| crystal | symmetry | case | method | remark | result | lab value |
|---|---|---|---|---|---|---|
| magnesium nickel oxide (MgNiO2) | No. 166 | (11-20) surface plane, 7.5 Å film | PBE | - | vacuum work function 3.97 eV | - |
| indium monotelluride | - | Sn_{In} defect in a sheet, 1 in 18 | PBEsol | - | energy of substitution 0.97 eV | - |
| Ti2AlC MAX phase | No. 194 | Zr_{Ti} defect, 1 in 16 | LAK | - | DOS near E_F (about ±0.4 eV) 0.333 states/eV per atom | - |
| (111) copper(I) oxide surface | No. 224 | 9.8 Å film | HSEsol | - | theoretical lowest direct bandgap 1.921 eV | bulk Cu2O (Pn-3m): band gap = 2.02 eV |
| cubic STO | No. 221 | v_{Sr} (q = 0) defect, 40-atom cell, from the pure elements | MACE-MPA-0+D3(BJ) (machine-learned potential) | - | E_f 8.39 eV | - |
| Na3LiH4 | Pm-3m | - | PBEsol | - | hole effective mass m_h* harmonically averaged over directions 0.959 m₀; Hill-averaged shear modulus G_H 23.67 GPa; Young's modulus (Voigt–Reuss–Hill average) 55.00 GPa; maximum phonon frequency at Γ (simulation cell) 913.9 cm^-1; Poisson's ratio (Voigt–Reuss–Hill average) 0.162; aggregate compressional wave velocity V_P 6.619 km s⁻¹ | - |
| (001) FeB-type titanium monoboride surface | - | 6.8 Å film | PBEsol | - | vacuum work function 3.70 eV | - |
| ZrCl3 | P63/mcm | - | r2SCAN+D3(BJ) | doubtful | DOS near E_F (about ±0.4 eV) 0.214 states/eV per atom | - |
| WMo3Te6S2 | No. 6 | - | PW91 | - | hole effective mass m_h* harmonically averaged over directions 1.816 m₀ | - |
| (001) orthorhombic platinum silicide surface | No. 62 | 5.9 Å film | PBEsol | - | nearest-neighbor distance averaged over all atoms 2.405 Å; distance between the top and bottom atomic planes of the slab 4.847 Å; min. internuclear distance 2.381 Å | - |
| CdI2-type platinum diselenide | - | two-dimensional structure, 2 layers | PBE | - | EA 4.44 eV | - |
| cubic CsO4Cl | No. 216 | - | HSE06@PBE | - | theoretical largest energy gap near the Fermi level 7.180 eV; theoretical HOMO-LUMO gap 7.180 eV | - |
| (11-20) CdSiN2 surface | No. 160 | 9.5 Å film | MACE-MPA-0 (machine-learned potential) | - | surface energy per unit area 0.32 J m-2 | - |
| scandium platinum silicide (Sc2Pt3Si2) | No. 55 | (010) surface plane, 13.0 Å film | PBE | - | DOS near E_F (about ±0.2 eV) 0.380 states/eV per atom | - |
| ordered Mg0.5Zn0.5O | No. 115 | v_{Zn} (q = 0) defect, 32-atom cell, from the pure elements | PBEsol | - | E_f 6.11 eV | - |
| (100) beta-gallium(III) oxide surface | No. 12 | 18.2 Å film | HSE06@PBE | - | valence band maximum below the vacuum level 8.40 eV | - |